First-principles data

Formula	Symmetry	System	Method	CRTA Seebeck coefficient α at nh = 10¹⁹ cm⁻³ and T = 300 K [uV/K]	Hole conductivity effective mass at 300 K and a carrier concentration of 10¹⁹ cm⁻³ [m_e]	Hole Fermi-surface complexity factor (carrier density 10¹⁹ cm⁻³, T = 300 K)	Peak thermoelectric power factor (PF) for holes at 300 K with a constant relaxation time of 10 fs [μW/(cm K²)]	Maximum p-type power factor along the best axis at 300 K (τ = 10 fs) [μW/(cm K²)]	Peak σS² along the most favourable axis relative to σS² along the least favourable axis at equal p-type doping (300 K)
ZnGa2SiN4	I-4	temperature: 300, bands: hse06, doping: 19	Boltzmann transport at a constant relaxation time (r²SCAN's bands fitted to HSE06's, with spin-orbit coupling)	471	1.20	5.8	24.8	31.2	2.5